DFT results

Within HSEsol, a B_C center in La₆In₂CO (space group Fm3̄m, No. 225) (substitution level 1/4) is found to have a density of states within about 0.4 eV of the Fermi energy of 0.413 states/eV per atom.
Within r²SCAN, the (11-20) surface of PtPd3 (space group P-6m2) (5.5 Å film) is found to have a ⟨dNN⟩ of 2.633 Å, a film thickness measured between the outermost atomic centers of 4.069 Å and a shortest interatomic distance of 2.497 Å.
Within r²SCAN, the (010) surface of GaAl2Sb3 (space group Cc) (6.5 Å film) is found to have an E_vac − E_VBM of 5.1 eV.
The (100) surface of TiTa (space group Cmmm) (4.6 Å film) was studied in r²SCAN+SOC (remark: doubtful: it includes the strain energy of another functional's geometry), where its γ_surf equals 2.2 J/m².
Within r²SCAN+D3(BJ)+SOC, a (112̄0)-oriented surface of La₂PdAgGe₂ (space group P6̄m2, No. 187) (d_slab = 11.0 Å) (remark: doubtful: it includes the strain energy of another functional's geometry) is found to have a γ_surf of 1.5 J/m².
Within PET-MAD-S 1.6 (machine-learned potential), a (001)-oriented surface of Li₃Ba₂NbN₄ (space group C2/c, No. 15) (d_slab = 4.8 Å) is found to have a γ_surf of 0.8 J/m².
Within SCAN0, a Va_Te× center (site 7 of 7) in ScGeSb₃Te₇ (space group P3m1, No. 156) (36 atoms per supercell) (remark: doubtful) is found to have a theoretical max. energy gap near EF of 0.383 eV, a theoretical E_LUMO − E_HOMO of 0.000 eV, a net μ_spin per cell of 0.500 μ_B and a largest on-site spin moment of 0.084 μ_B.
A Mo_Si center in Co₃Si (space group P6₃/mmc, No. 194) (substitution level 1/6) was studied in PBEsol, where its density of states within about 0.4 eV of the Fermi energy equals 1.299 states/eV per atom.
Within PBEsol, Pt₄As₇N (space group R3, No. 146) is found to have a density of states within about 0.4 eV of the Fermi energy of 0.170 states/eV per atom and an excess enthalpy over a mechanical mixture of Pa3̄ PtN₂ and Pa3̄ PtAs₂ of 156.1 meV atom⁻¹.
WReS₂Te₂ (space group Cm, No. 8) was studied in r²SCAN+D3(BJ), where its formation enthalpy equals -0.4 eV/atom.
Within r²SCAN, Cu3Al (space group P3m1) is found to have a density of states within about 0.2 eV of the Fermi energy of 0.304 states/eV per atom.
Within r²SCAN, a Sb_Al center (next to 3 C) in Al₈C₃N₄ (space group R3̄m, No. 166) (substitution level 1/24) is found to have a lattice parameter along the a axis of 3.238 Å, a cell parameter along the c axis of 55.16 Å, an avg. dopant–NN distance (3 neighbors) of 2.004 Å and a change in average atomic volume of 1.177 %.
Within r²SCAN, an Ag_Rh center in Heusler Rh₂NiSn (substitution level 1/16) (remark: doubtful: the average over energy may be far from the value at the Fermi level itself, and can even change the other way) is found to have a DOS spin polarization near EF of -55.19 %.
A neutral Co vacancy (next to 4 Co, 6 Cu and 2 Ni) in Co3NiCu4 (space group Amm2) (32-atom cell) was studied in r²SCAN+rVV10, where its density of states within about 0.4 eV of the Fermi energy equals 0.693 states/eV per atom, its DOS spin polarization near EF equals -59.96 %, its net μ_spin per cell equals 23.24 μ_B and its largest on-site spin moment equals 2.009 μ_B.
Within WC, TiVO₄ (space group C222₁, No. 20) is found to have a net spin moment of 0.2 μB/atom.
Within PBEsol, a Va_Ba× center in Ba₂SrHf₂O₇ (space group I4/mmm, No. 139) (pure-element reservoirs, 24-atom supercell) is found to have a formation enthalpy of 8.5 eV.